Compound; Space group; Functional; Formation energy [eV/atom]
BeGeP₂; Pna2₁, orthorhombic; HSE06 hybrid DFT; -0.34
Cu2InS3; Cc; r2SCAN meta-GGA; -0.53
Ca₁₅HfSn₁₆O₄₈; R3, rhombohedral; B3LYP; -2.36
Zr₂GaSi₃; Amm2, orthorhombic; r2SCAN meta-GGA; -0.65